{"formula": "Mg4CoNi", "sg": "C222", "xc": "MACE-MPA-0 (machine-learned potential)", "mean atomic volume [A^3/atom]": 17}